Simulation summary

CCSD(T)//ωB97X-D3(BJ) predicts that the gas-phase dissociative ionization e⁻ + GeMe2(NH2) → GeMe2⁺ + NH2 + 2 e⁻ (remark: not checked against measurements) has a thermochemical threshold energy at 0 K of 10.48 eV.